1. W3Mo in Pmm2: r2SCAN+rVV10+SOC enthalpy of formation 0.12 eV per atom
2. CsZn2BO3Cl2 in R32, -0.5% biaxial strain in the (0001) plane: SevenNet-0 (machine-learned potential) (remark: without LO-TO splitting) ω_max(Γ) 1216 1/cm
3. SrAg₂GaSn in No. 107, at the lattice parameters of SrAg₂GaGe: PBEsol N(E) within ~0.2 eV of EF 0.395 states/eV per atom, Drude ħω_p (rms average over x, y and z) 5.752 eV, in-plane Drude plasma frequency 5.173 eV, unscreened plasma frequency along c 6.762 eV, orientation-averaged ρλ product 13.19 10⁻¹⁶ Ω m², basal-plane resistivity scaling figure of merit (ρ0λ) 15.12 10⁻¹⁶ Ω m²
4. ScGeS in No. 129: r2SCAN+SOC N(E) within ~0.2 eV of EF 0.300 states/eV per atom